Simulation summary

When NbO2 [P-1, no. 2] is calculated with PBEsol+DMFT, the largest lasting magnetic moment of any d shell in the paramagnetic regime is 0.119 μB, the largest instantaneous d-shell magnetic moment is 1.428 μB and the quasiparticle mass enhancement is 1.144.

When chlorine on the oxygen site (next to 3 Ir) in Ir3MoO8 [R-3, no. 148] (1 in every 16 substituted) is calculated with PBEsol+DMFT, the largest lasting magnetic moment of any d shell in the paramagnetic regime is 0.539 μB and the largest instantaneous d-shell magnetic moment is 1.741 μB.

When NiPd3S8 [R-3m, no. 166] is calculated with PBEsol+DMFT, the largest lasting magnetic moment of any d shell in the paramagnetic regime is 0.047 μB and the largest instantaneous d-shell magnetic moment is 1.106 μB.

When Pd2NiCo3FeMn [C2/m, no. 12] is calculated with PBEsol+DMFT, the largest lasting magnetic moment of any d shell in the paramagnetic regime is 3.474 μB and the largest instantaneous d-shell magnetic moment is 3.639 μB.

We ran PBEsol+DMFT on S substituting for Cl in CrFCl2 [Immm] (1 in 16) and found that its largest lasting magnetic moment of any d shell in the paramagnetic regime is 3.008 μB and its largest instantaneous d-shell magnetic moment is 3.176 μB.

When the (11-20) surface plane of Ni2HfAs2 [P-3m1, no. 164] (5.9 Å thick film) is calculated with PBEsol+DMFT, the largest lasting magnetic moment of any d shell in the paramagnetic regime is 0.107 μB, the largest instantaneous d-shell magnetic moment is 1.012 μB and the quasiparticle mass enhancement is 1.279.

When the (001) surface plane of RuGdO4 [P21/c, no. 14] (10.8 Å thick film) is calculated with PBEsol+DMFT (remark: not the ground state), the largest lasting magnetic moment of any d shell in the paramagnetic regime is 1.044 μB, the largest instantaneous d-shell magnetic moment is 1.949 μB and the quasiparticle mass enhancement is 1.800.

When the (010) surface plane of Al3TaTi2 [Cmmm, no. 65] (5.9 Å thick film) is calculated with PBEsol+DMFT, the largest lasting magnetic moment of any d shell in the paramagnetic regime is 0.308 μB, the largest instantaneous d-shell magnetic moment is 1.684 μB and the quasiparticle mass enhancement is 1.214.

When CuCr2Ti2Te8 [Imm2, no. 44] is calculated with PBEsol+DMFT, the largest lasting magnetic moment of any d shell in the paramagnetic regime is 3.380 μB and the largest instantaneous d-shell magnetic moment is 3.595 μB.

When silver on the gold site in AuNiPd2 [P4/mmm, no. 123] (12.5% Ag doping) is calculated with PBEsol+DMFT, the largest lasting magnetic moment of any d shell in the paramagnetic regime is 0.858 μB and the largest instantaneous d-shell magnetic moment is 1.064 μB.

We ran PBEsol+DMFT on rubidium on the barium site in RuLaMgBaO6 [I-4, no. 82] (1 in every 4 substituted) (remark: not the ground state) and found that its largest lasting magnetic moment of any d shell in the paramagnetic regime is 2.093 μB and its largest instantaneous d-shell magnetic moment is 2.491 μB.

When Cu3Sr2O5 [Cmmm, no. 65] is calculated with PBEsol+DMFT, the largest lasting magnetic moment of any d shell in the paramagnetic regime is 0.342 μB, the largest instantaneous d-shell magnetic moment is 0.907 μB and the quasiparticle mass enhancement is 3.096.